First-principles data

GGA-PBEsol run on ZrCuNi3Ga [R3m] finished: isotropic aggregate V_S = 2.630 km s⁻¹, Debye temperature (elastic) = 376.4 K
HISS run on MnNiCu2 [I4/mmm] finished: calculated bandgap energy = 0.00 eV